Computed values

Compound	Space group	Theory	Volume [Å³ per atom]
V2RhPt	Cmmm, No. 65	rev-vdW-DF2	13.7
MnFeCo3Ni3	C2/m	vdW-DF2	12.0
Mg2STe	Cm, No. 8	HSE06	27.7
FeCo5Li2	I4/mmm	PET-OMat-S (machine-learned potential)	11.0
W2Ti3C5	R-3m, No. 166	PBEsol	10.0
PtAgF4	C2/m, No. 12	WC	15.1
Zr3Sc3Rh4In6	Amm2, No. 38	MACE-MPA-0 (machine-learned potential)	20.1
NaClF	I4/mmm	HSE06	17.8